* rutile tin dioxide, In_{Sn}-In_{Sn} associate, charge +1, spin 3/2, about C1 symmetry, nucleus: O with 2 Sn at 2.16 to 2.17 Å and 1 In at 2.29 Å, 2.93 Å from the atom with the most spin: HSE06 (remark: a lower, rearranged state exists; a state with opposed spins is lower; the ground state is unsure) ¹⁷O isotropic hyperfine coupling constant -17.0 MHz, uniaxial hyperfine constant b of the oxygen-17 nucleus (A∥ = a + 2b) -43.9 MHz, ¹⁷O quadrupolar coupling constant C_Q -13.7 MHz, quadrupolar asymmetry parameter η_Q 0.26, Voronoi spin population of the atom 0.902 electrons, local s-channel spin population (PAW-sphere projection) 0.013 electrons
* reaction Hf(CH3)2Cp2(g) + 4 SiH3Cl(g) → HfSi(s) + 2 SiCl2(g) + 6 C2H4(g) + SiH4(g): r2SCAN+rVV10//rev-vdW-DF2 (remark: this method missed its lab check, putting depositions too far uphill) reaction energy (electronic) 4.88 eV, Gibbs reaction energy at 200 °C, all gases at 1 bar each 2.05 eV, Gibbs reaction energy at 300 °C, all gases at 1 bar each 1.40 eV, Gibbs reaction energy at 400 °C, all gases at 1 bar each 0.78 eV
* a-In-Ga-O (In:Ga = 1:2) containing an H_i defect, mean of the samples: DD-PBE0 + transition-state theory with r2SCAN prefactors (remark: a learned potential made the glass; the activation energy is too high, to judge by measurements) defect diffusivity at 100 °C in charge state +1, as log10(D in cm²/s) -19.1, defect diffusivity at 200 °C in charge state +1, as log10(D in cm²/s) -15.4, defect diffusivity at 300 °C in charge state +1, as log10(D in cm²/s) -12.9
* alpha-cristobalite SiO2 (101) surface carrying 4.9 × 10¹⁴ single silanols/cm², band of the antisymmetric Mo-Cl stretch of Cl bonded to Mo (the lower in wavenumber of 2 such; one mode per cell) at the reacting site after the step O-MoCl4* + SiH4 → O-MoHCl3* + SiH3Cl (earlier: MoCl5 binds at O-H and loses Cl as HCl), 1.6 nm² surface cell: PBEsol (remark: the product may have lower forms) average bond length for the stretching mode 2.305 angstrom
* gallium antimonide (F-43m, cubic), primary knock-on antimony atom, PKA coordinated by 4 Ga, 144-atom supercell, 0 K, recoil direction [1 0.08 0.09], 55° from the direction to a bonded neighbor, impact parameter 1.6 Å with the Ga atom 4.8 Å ahead, single trajectory, PKA energy 13.1 eV: r2SCAN molecular dynamics ΔE_pot at 76.78 fs (relative to the pristine crystal) 7.49 eV, ΔE_pot at 116.12 fs (relative to the pristine crystal) 9.11 eV, ΔE_pot at 176.12 fs (relative to the pristine crystal) 10.25 eV, ΔE_pot at 258.62 fs (relative to the pristine crystal) 10.24 eV, ΔE_pot at 386.12 fs (relative to the pristine crystal) 9.27 eV, ΔE_pot at 573.62 fs (relative to the pristine crystal) 8.44 eV
* beta-gallium oxide (C2/m, monoclinic), Zn_{Ga}-Ti_{Ga} associate, charge +1, spin 1/2, on the Ga site with 4 O at a mean 1.84 Å and the Ga site with 6 O at a mean 2.00 Å, about C1 symmetry, nucleus: Ga with 6 O at 1.93 to 2.07 Å, 2.04 Å from the atom with the most spin: PBEsol on HSE06 geometries (remark: the sign means little, as η is near 1) C_Q(⁶⁹Ga) 9.90 MHz
* 2×1-reconstructed 3C-SiC(001) surface, otherwise fully H-terminated, reaction PH3(g) → PH2* + H* (dissociative adsorption) at the two atoms of one dimer (bare Si and bare Si), 1.52 nm² supercell: transition-state theory on r2SCAN+rVV10 (remark: this method missed its lab check on barriers) log10 r (r in s⁻¹ per free site), from the gas phase at 1 Torr and 1350 °C 4.5, log10 r (r in s⁻¹ per free site), from the gas phase at 1 Torr and 1600 °C 4.3, log₁₀ of the first-order rate constant for reaction from the adsorbed state, in s⁻¹, at 1100 °C 11.4, log₁₀ of the first-order rate constant for reaction from the adsorbed state, in s⁻¹, at 1350 °C 11.6, log₁₀ of the first-order rate constant for reaction from the adsorbed state, in s⁻¹, at 1600 °C 11.8
* (01-12) surface of α-AlF3 at its hexacoordinate site, top Al atom (originally bonded to 6 F) carrying 1 CO, 1.92 nm² supercell: r2SCAN+rVV10 (remark: a state may be metastable) q_Bader(Al) 2.64 e, overall QTAIM (Bader) charge of the ligands 0.01 e, outward relaxation of the Al atom -0.18 angstrom, shortest Al–surface bond length 1.75 angstrom, CN of Al to the surface (remaining bonds, excluding ligands) 5
* a-InGaZnO4 at a low density of 5.24 g/cm³, Ga atom (bonded to 4 O; 3.98 Å from the defect) at an O vacancy with one H 2.5 Å away (charge -1; as H on metal; the missing O was bonded to 2 In and 2 Zn; the metals nearest to the vacant site are In at 1.7 Å, Zn at 1.8 Å, In at 2.1 Å, Zn at 2.3 Å and Ga at 3.4 Å): LAK on r2SCAN geometries (remark: such values missed their lab check; a learned potential made the glass; it may ionize in a larger cell; metals trap two of the electrons, and in HSE06 such forms are almost never as stable as charge +1) nuclear quadrupole coupling constant C_Q of ⁷¹Ga 5.4 MHz
* fluorinated monoclinic HfO2(001), with 7.6 bridging F per nm², Cl atom (bonded to Zr; one of 2 alike) of intact adsorbed ZrCl4, coverage 0.95 per nm²: r2SCAN on r2SCAN+rVV10 geometries (remark: one of several forms of this termination; the surface is metastable, as it has a lower form) ground-state Bader charge of Cl -0.58 e, Bader charge of Cl with the core hole (hole charge included) 0.10 e, Bader electron gain ΔN of the adsorbate in response to core ionization (overestimates the transferred charge) 0.17, highest minus lowest initial-state Cl 2p3/2 core-level shift (CLS) among like atoms 0.26 eV
* amorphous In-Ga oxide (In:Ga = 2:1), In atom (bonded to 6 O; 3.23 Å from the defect) at interstitial H (charge -1; as H on metal; nearest metals Ga at 1.8 Å, In at 1.9 Å, Ga at 2.5 Å, Ga at 2.9 Å and Ga at 3.1 Å): HSE06 on r2SCAN geometries (remark: such values missed their lab check, which had only other elements; a learned potential made the glass; usually not the lowest form at this charge) ¹¹⁵In NQCC (C_Q) -191 MHz
* gas-phase ion-pair formation e⁻ + InMe2(NMe2) → InMe2⁻ + NMe2⁺ (rearranged) + e⁻: ωB97M-V//ωB97X-D3(BJ) (remark: not checked against measurements) reaction threshold energy from thermochemistry at 0 K 7.22 eV